Compound	Space group	Method	Zr 4d electron count per atom (filled states)	Centre of gravity of the occupied Zr 4d states with respect to the Fermi energy [eV]	Cu 3d electron count per atom (filled states)	Centre of gravity of the occupied Cu 3d states with respect to the Fermi energy [eV]
MgZrCu3	Cmcm	r²SCAN	3.4	-2.18	9.7	-3.22